crystal  symmetry  case  theory  result
Sc5TiRu8In2  P2/m, monoclinic  -  MACE-MPA-0 (machine-learned potential)  V/N 16 A^3/atom
Ba3ZrTi2O9  Amm2  +0.5% biaxial strain in the (001) plane  GGA-PBEsol  V/N 13 A^3/atom
Mn3NbZn8  P3m1, trigonal  -  PET-OMat-S (machine-learned potential)  V/N 15 A^3/atom
Sr2RuMnO6  P4/mbm, tetragonal  -  PBEsol+DMFT  computed electronic band gap 0.0 eV